Computed values

formula & functional & remark & result \\
\hline
R3m ZrCl$_2$(0001) on Pm$\bar{3}$m BaSnO$_3$(100) & r2SCAN+rVV10 & - & work of separation 0.385 J/m²; shortest distance across 3.03 Å; interface dipole -0.659 eV \\
Pm$\bar{3}$m SrZrO$_3$(100) on I4mm BaSrTi$_2$O$_6$(110) [perovskite (100)] & r2SCAN+rVV10 & - & work of separation 3.08 J/m²; shortest distance across 1.93 Å; interface dipole -2.70 eV \\
P-3m1 La2O3(0001) on I41/amd ZrSiO4(100) & r2SCAN+rVV10 & - & work of separation 1.91 J/m²; shortest distance across 2.00 Å; interface dipole -1.51 eV \\
Pm$\bar{3}$m ErMg(111) on P$\bar{3}$m1 ThCu$_2$P$_2$(0001) & r2SCAN+rVV10 & this method failed a lab check: work of separation & work of separation 2.12 J/m² \\